transition-state theory on rev-vdW-DF2//r2SCAN+rVV10 run on amorphous Si2N2O with 1.7 NH2, 3.4 OH and 3.4 NH per nm², etch step (*N)(*O)2SiF + HCl(g) → (*N)(*O)SiClF + *OH (HCl breaking the Si-O back bond), at the Si that starts bonded to F at 1.59, O at 1.62, O at 1.62 and N at 1.70 Å, whose 1.62 Å bond breaks, 1.18 nm² cell (remark: r2SCAN+rVV10 missed its lab check on barriers; a proton is already shared or passed in the adsorbed state; its edge-sharing tetrahedra may be unusually reactive; one patch of a glass that a learned potential made; one site of one small amorphous model; the surface is metastable, as it has a lower form) finished: log10(k/s⁻¹) for barrier crossing from the adsorbed state at 25 °C = -9.3, log10(k/s⁻¹) for barrier crossing from the adsorbed state at 250 °C = 0.2, log10(k/s⁻¹) for barrier crossing from the adsorbed state at 600 °C = 5.3
r2SCAN+rVV10 run on pristine monoclinic ZrO2(001), etch step CF3I(g) → CF3 (on 1 O and 1 Zr) + I (on 2 Zr), with the surface's O-Zr formed (CF3I breaking its C-I bond), 1.07 nm² cell (remark: not checked against measurements; the surface is metastable, as it has a lower form) finished: activation barrier relative to the adsorbed state = 1.65 eV, transition-state energy vs. reactants at infinite separation = 0.91 eV, reverse activation barrier, Ea,rev = 3.72 eV, overall energy barrier (largest energy rise from any state to any later state) = 1.65 eV
HSE06 on r2SCAN geometries run on an extra Zn atom in amorphous Na2Si2O5, Fermi level at mid-gap (remark: not checked against measurements; a learned potential made the glass) finished: energetically favored charge state = 2 e
optB88-vdW//rev-vdW-DF2 run on the reaction Cu(acac)2* → Cu(acac)* + acac* on Al-terminated θ-CuAl2(001) precovered with 1.6 acac per nm², 1.83 nm² cell, acac: acetylacetonate (remark: the same calculation in rev-vdW-DF2 missed its lab check on clean surfaces' barriers; the surface itself rearranges; the layer rearranges into a higher form than its reference, and a lower one may exist; an adsorbed state may be short-lived; it may split as it lands; the saddle has no imaginary mode on a rigid slab; the saddle is mainly another motion than the bond's breaking) finished: transition-state energy relative to the adsorbed reactant = 0.15 eV
PBEsol on rescaled r2SCAN geometries run on elemental tantalum [Im-3m], P–vacancy complex, vacancies in equilibrium, under 1 bar each of PH3 and H2, if no compound forms (remark: not checked against measurements; beyond the dilute limit, so only a formal value) finished: log₁₀ ceq (dissolved P atoms per host atom, T = 100 °C) = 10.6, log₁₀ ceq (dissolved P atoms per host atom, T = 400 °C) = 6.6, log₁₀ ceq (dissolved P atoms per host atom, T = 800 °C) = 5.0
LAK on r2SCAN geometries run on amorphous Ga-Zn mixed oxide with a molar Ga-to-Zn ratio of 1:5, Zn atom (bonded to 4 O at 1.94 to 2.05 Å), defect-free, quenched sample 3 (remark: such values missed their lab check; a learned potential made the glass) finished: C_Q (e²qQ/h) of ⁶⁷Zn = -14.5 MHz
HSE06-D3(BJ)//r2SCAN+rVV10 run on H-covered Si0.5Ge0.5(100) surface (2×1, 1 H on each dimer atom), etch step (*Si)GeF3 + HF(g) + H2O(g) → *SiH + GeF4(g) + H2O(g) (HF breaking the last Ge-Si back bond, with H2O as the proton's relay; once the site has reacted with 2 HF), at the Ge that starts bonded to F at 1.73, F at 1.75, F at 1.75 and Si at 2.39 Å, whose 2.39 Å bond breaks, 1.22 nm² cell (remark: not checked against measurements; one random arrangement of the alloy) finished: energy of co-adsorption of both molecules prior to reaction (exothermic negative) = -0.92 eV
r2SCAN + one-dimensional multiphonon theory with HSE06 coupling run on monoclinic hafnium(IV) oxide [P2_1/c], v_{O}–W_{Hf}, on the O site with 3 Hf neighbours at a mean 2.08 Å, net spin 2 μB at charge +2 and 1 μB at charge +1, in a metastable form at charge +2 and +1 (remark: other routes probably dominate; such values missed their lab check badly, and real capture can be far faster) finished: direct MPE electron capture cross section at 300 K (initial charge +2) = 2.4e-19 cm²
r2SCAN meta-GGA run on an extra Ir atom in hydrogenated amorphous silicon carbide (SiC:H) with 42% H, charge 0, mean over cells' lowest sites (remark: the glass is a bond-switching model; charge or spin leaves the guest in some cells) finished: net spin magnetization = 1 μB
DD-r2SCAN run on wurtzite GaN [P63mc], F on N's site next to Sc on Ga's site, net spin 0 μB at charge +2 and 1 μB at charge +1 (remark: one charge is never the lowest (negative U); one vibration describes it poorly; such barriers missed their lab check, and real ones can be far lower) finished: Eb,p (classical, CC diagram, q = +1 before capture) = 0.54 eV
HSE06-D3(BJ)//r2SCAN+rVV10 run on clean GaAs(110), reaction H2O(g) → OH* + H* (dissociative adsorption; OH goes to the Ga atom and H to the As atom) at two top atoms that face each other across a trough (bare Ga and bare As), 1.35 nm² cell (remark: not checked against measurements) finished: ΔE_ads before reaction (negative if bound) = -0.92 eV, energy of the product relative to the separated reactants = -0.12 eV
rev-vdW-DF2 run on an adlayer of AlCl on Al/Cu-terminated η2-CuAl(001) (axes b < c < a), 1.23 nm² cell (remark: not checked against measurements) finished: average adsorption energy per adsorbate at a coverage of 6.5 nm⁻² (negative if bound) = -2.04 eV, average adsorption energy per adsorbate at a coverage of 8.1 nm⁻² (negative if bound) = -1.97 eV